Simulation summary

amorphous Hf2Si2O5N2, reaction Hf-O + HCl → Hf-Cl + H-O of one molecule with one Hf-O bond, at one 2.22 Å bond picked as typical, with the attacked Hf bonded to 4 O and 2 N, and the leaving O to 1 Si and 2 Hf at angles of 93° and 135° to the bond, in the product by r2SCAN+rVV10 (remark: a learned potential made the glass; other bonds change too; the molecule splits at another bond first) → distance from the attacked Hf to the leaving O 2.84 Å, distance from the attacked Hf to the molecule's Cl 2.63 Å, distance from the molecule's Cl to the transferred H 4.55 Å, distance from the leaving O to the transferred H 1.01 Å
HfO<sub>2</sub> in the amorphous state, reaction Hf-O + H2S → Hf-SH + H-O of one molecule with one Hf-O bond, at one 2.08 Å bond picked for a low transition state and for a low product, with the attacked Hf bonded to 6 O, and the leaving O to 3 Hf at angles of 106° and 147° to the bond, in the product by r2SCAN+rVV10 (remark: a learned potential made the glass; other bonds change too; the attacked bond doesn't fully break) → distance from the attacked Hf to the leaving O 2.28 Å, distance from the attacked Hf to the molecule's S 2.67 Å, distance from the molecule's S to the transferred H 3.94 Å, distance from the leaving O to the transferred H 1.00 Å